Calculated properties

clean InP(110) surface, etch step *InF + F2(g) → *InF-F + F (on 1 P) (F2 splitting its F-F bond; once the site has reacted with 1 F2), 1.47 nm² cell | RPBE//r2SCAN+rVV10 (remark: not checked against measurements; a barrierless path may exist; a higher saddle may lie on the way; a lower path may exist; the saddle covers only a later part of the step) | barrier height measured from the initial state of the reaction path 0.19 eV | transition-state energy relative to the separated reactants -5.16 eV
WF$_6$ adsorbed on single-layer WSe$_2$ without a substrate, coverage 0.66 per nm², intact | r2SCAN+rVV10 (remark: the gap nearly closes, so it's sensitive to the cell and method) | closest nonbonded contact between adsorbate W and surface Se 4.39 angstrom | largest change in W-F bond length on adsorption 0.003 angstrom
metal-insulator-metal structure with Pt(111) electrodes and an amorphous ZrO$_2$ dielectric, Zr atom (bonded to 6 O at 2.04 to 2.45 Å and 1 Pt at 2.81 Å; 2.8 Å into the amorphous ZrO2 from the electrode's outer plane) in a stack | r2SCAN ΔSCF (remark: atoms' shifts narrowly missed their lab check; one small model of the interface; the oxide's binding energies are probably too high) | ΔE$_B$(Zr 3d) relative to ZrF$_4$ vapor (solid referred to the Fermi level, vapor to the vacuum level) -9.75 eV
CH$_2$CHCCH/RhAl(110) with mixed Al/Rh termination | detailed balance with unit sticking on optB88-vdW//rev-vdW-DF2 (remark: the same calculation in rev-vdW-DF2 missed its lab check on binding energies) | log10 k$_{des}$(200 °C) in s⁻¹ -3.6 | log10 k$_{des}$(300 °C) in s⁻¹ 0.3 | log10 k$_{des}$(400 °C) in s⁻¹ 3.1